Ti2InBi (space group P4/nmm, #129); r²SCAN; incompressibility 34 GPa
CuTiO3 (copper titanate) (space group P-1, #2); r2SCAN+U; incompressibility 143 GPa
Zn2Ge3O8 (space group P-3, #147); r²SCAN; incompressibility 205 GPa
Pd4Zn3Si (space group P4/mmm); PBEsol; incompressibility 172 GPa
CuIn11W12O48 (space group Fmmm, #69); r2SCAN+U; incompressibility 200 GPa
Nb6I13F (space group Aea2, #41); r2SCAN+rVV10; incompressibility 16 GPa
YAl2Si2 (space group P-3m1, #164); r²SCAN; incompressibility 83 GPa
Ca3N2 (calcium nitride) (space group C2/m, #12); r²SCAN; incompressibility 70 GPa